rearranged form of α-cristobalite SiO2(101) with NH2, after replacing 3.7 NH2 per nm² by Cl, 1.63 nm² supercell
functional: HSE06//r2SCAN+rVV10
remark: the surface is metastable, as it has a lower form
shift of the vacuum level from the unmodified surface (against the potential deep in the slab): 1.73 eV

H-covered Si(100) at 13.5 H atoms/nm², starting from the clean p(2×2) buckled-dimer surface, 1.18 nm² supercell
functional: HSE06//r2SCAN+rVV10
remark: a rebuilt layer, which a real surface needn't reach; r2SCAN+rVV10 missed its lab check on level shifts
shift of the vacuum level from the unmodified surface (against the potential deep in the slab): -0.33 eV